a-InGaZnO4 obtained at a quenching rate of 270 K ps⁻¹, In atom (bonded to 6 O; 2.80 Å from the defect) at interstitial H (charge -1; as H on metal; nearest metals Ga at 1.7 Å, Ga at 1.8 Å, Ga at 2.5 Å, In at 2.8 Å and Ga at 3.2 Å) | HSE06 on r²SCAN geometries (remark: such values missed their lab check, which had only other elements; a learned potential made the glass; usually not the lowest form at this charge; includes a lasting rearrangement of the glass) | nuclear quadrupole interaction constant C_Q(¹¹⁵In) 182 MHz
amorphous WO3 with 4.1 × 10¹⁴ OH/cm² (model of W native oxide), reaction C2H5O* + H* → EtOH at a full inhibitor layer of ethanol (bound by EtOH + OH* → C2H5O* + H2O; 3.4 per nm²), 1.46 nm² cell | transition-state theory on r²SCAN+rVV10 (remark: this method missed its lab check on layers' densities and losses; may be too low, as electrons probably enter the slab's coarsely sampled conduction band; one patch of a glass that a learned potential made; the loss may only thin the layer) | log10(net TOF / s⁻¹) at 150 °C, without competing reactions -6.0 | log10(net TOF / s⁻¹) at 250 °C, without competing reactions -1.3 | log10(net TOF / s⁻¹) at 350 °C, without competing reactions 1.8 | log10(net TOF / s⁻¹) at 450 °C, without competing reactions 4.1
a-Al2O3 with 7.2 F/nm², reaction Al* + 3 F* + 2 HNMe2(g) → Al vacancy + AlF(NMe2)2(g) + 2 HF(g) at a top Al atom (originally bonded to 2 O and 2 F), 1.11 nm² cell | HSE06-D3(BJ)//r²SCAN+rVV10 (remark: r2SCAN+rVV10 missed its lab check on which materials etch; one patch of a glass that a learned potential made; the surface is metastable, as it has a lower form) | total reaction energy per atom removed 5.09 eV
zincblende SiGe (space group F-43m), (B_Ge–V_Si) defect complex, an ordered alloy, charge -1, spin 1, about C3v symmetry, nucleus: Si with 4 Ge at 2.40 to 2.42 Å, 2.42 Å from the atom with the most spin, mean of 6 alike | PBEsol on HSE06 geometries (remark: the ground state is unsure) | Voronoi spin population of the atom 0.057 electrons